Calculated properties

Pb at the Ga position (PbGa) (next to 1 N) in Ga₇AlN₅As₃ (P3m1) (1 in 14) was studied in DFT-r2SCAN, where its ΔE_sub equals 3.81 eV.

Within r2SCAN+SOC, Rh at the Sn position (RhSn) in ζ′-Au₅Sn (1 in 4) (remark: doubtful) is found to have a ΔE_sub of 0.59 eV.

Within DFT (LDA), Ag at the Si position (AgSi) in zinc silicate-II (1 in 8) (remark: doubtful: it includes the strain energy of another functional's geometry) is found to have a ΔE_sub of 12.20 eV.

Within PET-OMat-S (machine-learned potential), Pb at the Ti position (PbTi) (site 2 of 2) in Th2S3-type titanium sesquioxide (1 in 16) is found to have a ΔE_sub of 7.08 eV.

Within DFT-HSE06, Li substituting for Au in YAuSi (P31m) (1 in 9) is found to have a ΔE_sub of 0.24 eV.

Within DFT-HSE06, Sb at the S position (SbS) in LiAgAl₂S₄ (I4̄) (1 in 16) is found to have a ΔE_sub of 3.32 eV.

Within DFT-r2SCAN, C at the O position (CO) (site 1 of 2) in magnesium orthosilicate (P3̄m1) (1 in 24) is found to have a ΔE_sub of 9.11 eV.

Hg at the Al position (HgAl) in CaF2-type platinum dialuminide (1 in 16) was studied in DFT-PBEsol, where its ΔE_sub equals 1.63 eV.

Sb at the Se position (SbSe) (site 2 of 4) in TiHf₂TaSe₈ (P2/m) (1 in 16) was studied in optB88-vdW (remark: doubtful: it includes the strain energy of another functional's geometry), where its ΔE_sub equals 1.66 eV.

Within MACE-MPA-0 (machine-learned potential), C at the S position (CS) in rock-salt scandium monosulfide (1 in 16) is found to have a ΔE_sub of 1.60 eV.

Zr substituting for Ti in Ti2FePt (P4/mmm) (1 in 16) was studied in SevenNet-l3i5 (machine-learned potential), where its ΔE_sub equals 0.31 eV.

Ni substituting for Li (site 2 of 2) in Li2CoSnS4 (Pc) (1 in 8) was studied in DFT-HSE06, where its ΔE_sub equals 1.62 eV.